{"formula": "the gas-phase reaction Ba(NEtMe)2 → Ba(NHMe)(NEtMe) + C2H4", "xc": "ωB97M-V//PBE0-D3(BJ)", "remark": "not checked against measurements", "molar enthalpy of reaction, Δ_rH_m, at 298 K [kJ mol⁻¹]": 83.5, "reaction Gibbs energy, Δ_rG, at T = 298 K and p = 1 bar [kJ mol⁻¹]": 33, "reaction Gibbs energy, Δ_rG, at T = 500 K and p = 1 bar [kJ mol⁻¹]": -2, "reaction Gibbs energy, Δ_rG, at T = 700 K and p = 1 bar [kJ mol⁻¹]": -37}